First-principles data

At the r2SCAN level, triclinic RhCo3Sb8 (P1, no. 1) shows a theoretical density of 8.426 g/cm³, an average nearest-neighbor distance ⟨d_NN⟩ of 2.538 Å, a lattice parameter a of 6.436 Å, a unit-cell edge length b of 6.537 Å, a lattice constant c of 6.580 Å and a mean bond length at the Rh site for 6-fold coordination of 2.626 Å.
According to r2SCAN+D3(BJ), a sheet of ZrSnS4 (P21/m) (1 layer) has an ionization potential (IP) of 6.97 eV.
At the r2SCAN level, the tetragonal CuAg2(001) surface (P4/nmm, no. 129) (11.1 Å thick film) shows an average nearest-neighbor distance ⟨d_NN⟩ of 2.672 Å, a z_max − z_min of the slab's atomic positions of 8.935 Å and a minimum distance between any two atoms of 2.447 Å.
At the r2SCAN level, Ge substituting for Bi (site 2 of 2) in SrBi2ZrO6 (R3) (1 in 8) shows a net magnetic moment of the simulation cell (spin only) of 1 μB and a maximum atom-resolved spin moment of 0.137 μB.